First-principles data

Compound	Symmetry	Method	Remark	Maximum zone-center phonon frequency (no LO-TO splitting) [cm⁻¹]
trigonal MnHfBr6	P-31c, no. 163	r2SCAN+U+rVV10	without LO-TO splitting	239
Ca5ZnO6	C2/m	r2SCAN meta-GGA	without LO-TO splitting	499